DFT results

monoclinic Mg2HgSe3 in Cc, #9 by DFT (r2SCAN) → incompressibility 49 GPa
monoclinic Tm5S7 in C2/m, #12 by r²SCAN+rVV10 → incompressibility 92 GPa
Tb3Sb5O12 in I-43m by DFT (r2SCAN) → incompressibility 72 GPa
trigonal Pd2In3 in P-3m1, #164 by DFT (r2SCAN) → incompressibility 106 GPa
orthorhombic CdZnSb2 in P212121, #19 by DFT (r2SCAN) → incompressibility 48 GPa
cubic Sr6ZrO8 in Fm-3m, #225 by DFT (r2SCAN) → incompressibility 93 GPa
monoclinic sodium hexatitanate (Na2Ti6O13) in C2/m, #12 by r²SCAN+rVV10 → incompressibility 132 GPa
triclinic CuZn3InS5 in P1, #1 by DFT (r2SCAN) → incompressibility 76 GPa